Computed values

We ran DFT (r2SCAN) on Nb3Mn8Fe (P3m1) and found that its largest local spin moment inside an integration sphere is 3.12 μB.
We ran DFT (r2SCAN) on Mg2MnVN4 (Pmn21) and found that its largest local spin moment inside an integration sphere is 3.04 μB and its relative energy of the lowest-lying non-altermagnetic spin structure (lowest altermagnet taken as zero) is -0.4 meV per magnetic atom.